compound & space group & functional & frequency of the lowest Γ-point optical mode (negative values denote imaginary frequencies) [1/cm] \\
\hline
orthorhombic NbAuAg & Cmme, orthorhombic & GGA-PBEsol & 44.96 \\